Within r²SCAN, Pd (Fm-3m) (in tension along [100], other stresses relaxed) (remark: a lower, probably false magnetic state was set aside; past the first instability in r2SCAN) is found to have a separation of the neighboring palladium atoms pulled apart most under tensile loading to 22.5% strain of 3.023 Å, a separation of the neighboring palladium atoms pulled apart most under tensile loading to 25% strain of 3.058 Å, a separation of the neighboring palladium atoms pulled apart most under tensile loading to 27.5% strain of 3.094 Å, a separation of the neighboring palladium atoms pulled apart most under tensile loading to 30% strain of 3.131 Å, a separation of the neighboring palladium atoms pulled apart most under tensile loading to 32.5% strain of 3.168 Å and a separation of the neighboring palladium atoms pulled apart most under tensile loading to 35% strain of 3.206 Å.